Within r2SCAN+rVV10 with HSE06 band edges, Pm-3m MgAg(100) on R-3c GaBO3(10-14) (remark: this method failed a lab check: a barrier's change between two metals on one substrate) is found to have an electron barrier of 1.66 eV and a hole barrier of 4.65 eV.

Within r2SCAN, Cd on top of AlAs(110) is found to have an interface energy of 0.79 J/m².

Within r2SCAN+rVV10 with HSE06 band edges, a film of Ta2O5(100) (C2/c) on RbSmS2(10-14) (R-3m) (remark: 4f levels left out) is found to have a valence offset (film less substrate) of -2.60 eV and a conduction offset (film less substrate) of -1.01 eV.

Fd-3m LiZn(111) on P63/m Si3N4(10-10) was studied in r2SCAN+rVV10, where its shortest distance across equals 1.89 Å and its interface dipole equals -3.37 eV.